At the LDA level, Na2Mg2PBi in P4mm, no. 99 shows a volume of 24 Å³ per atom.
At the PBEsol level, La3YSc2Se3S3 in Cm shows a volume of 22 Å³ per atom.
According to LDA, Cs3AgAuCl2Br3 in I4mm, no. 107 has a volume of 33 Å³ per atom.
At the r2SCAN level, the scandium niobium oxide ScNbO4 in I4_1/a, no. 88 shows a volume of 11 Å³ per atom.